DFT results

Task: estimate the PBEsol+DMFT result for a neutral carbon-site vacancy (site 1 of 3) in Ti3CrC3N (space group #8) (supercell size: 32 atoms).
Answer: maximum dynamically screened moment of a d shell in the paramagnetic state 1.870 Bohr magnetons and max. d-shell μ_inst 2.499 Bohr magnetons

Q: What does PBEsol give for Ta4Co5 (space group I4/mmm) (remark: without LO-TO splitting)?
A: The highest-frequency Γ mode without LO–TO splitting is 272 cm^-1.

Task: estimate the r2SCAN result for the (001) surface of Hf2TiN2 (space group C2/m) (5.6 Å film).
Answer: E_surf 2.48 J/m2

Q: What does optPBE-vdW give for a neutral germanium-site vacancy (site 7 of 9) in ordered Sn0.0625Ge0.5625Si0.375 (space group #160) (supercell size: 48 atoms)?
A: The calculated ε(lowest unoccupied) − ε(highest occupied) is 0.000 eV.

Q: What does PBEsol give for a (110)-oriented surface of AgPt4 (space group #87) (film thickness 13.3 Å)?
A: The electron work function is 5.39 eV.

Q: What does r2SCAN give for a (11-20)-oriented surface of RhLaGe (space group #194) (film thickness 6.4 Å)?
A: The E_surf is 1.34 J/m2.

Task: estimate the r2SCAN result for an indium-on-iridium substitution in IrTi3O (space group #140) (site fraction 1/8).
Answer: density of states within about 0.4 eV of the Fermi energy 0.803 states/eV per atom

Q: What does PET-OMat-S (machine-learned potential) give for ZnNiIrTa (space group #119)?
A: The elastic modulus C44 is 100.5 GPa and the Hill-averaged Poisson ratio is 0.346.